Simulation summary

PET-OMat-S (machine-learned potential) run on ordered Mg0.5Zn0.25Cd0.25S (Cm) finished: elastic Debye temperature = 303.0 K
GAM run on Y3Cu4Si2 (C2/m), (001)-oriented surface, slab thickness = 23.0 Å (remark: doubtful: the cells may differ in a second way, such as a distortion that only some of them made, so their differences needn't come from the stated change) finished: density of states within about 0.2 eV of the Fermi level = 0.557 states/eV per atom
r2SCAN run on Hf6C (P-31m), B substituting for C, 1 in 4 finished: substitution energy = 1.55 eV
HSE06 run on Sc8As3Te3Se (R-3m), neutral Te vacancy, 30-atom cell, from the pure elements (remark: doubtful: it includes the strain energy of another functional's geometry) finished: formation energy = 3.63 eV
HSE06 run on Mg3Ag2Ga4Al2 (P-3m1) finished: density of states within about 0.4 eV of the Fermi level = 0.243 states/eV per atom
r2SCAN run on wolframite InTaO4 (P2/c), P substituting for O (next to 1 In and 2 Ta), 12.5% P finished: lattice constant a = 5.068 Å, lattice constant b = 5.895 Å, lattice constant c = 5.549 Å, mean distance from the doped site to its 3 nearest neighbours = 2.526 Å, change in volume per atom = 12.73 %
SOGGA run on RhCu2Al4 (Cmmm), Ag substituting for Cu, 1 in 8 finished: density of states within about 0.4 eV of the Fermi level = 0.236 states/eV per atom
HSE06 run on SrY2Al9 (R-3m), neutral aluminum vacancy (V_Al) (site 1 of 3), periodic cell with 48 atoms finished: density of states within about 0.4 eV of the Fermi level = 0.371 states/eV per atom